First-principles data

| formula | symmetry | theory | result |
|---|---|---|---|
| CaMgPb | Pnma | DFT (r2SCAN) | elastic constant (C44) 35.6 GPa; elastic constant (C55) 30.7 GPa; elastic constant (C66) 30.6 GPa |
| EuPtSn | Pnma | DFT (r2SCAN) | elastic constant (C11) 123 GPa; elastic constant (C12) 49.5 GPa; elastic constant (C13) 65.7 GPa; elastic constant (C22) 149 GPa; elastic constant (C23) 82.8 GPa; elastic constant (C33) 136 GPa |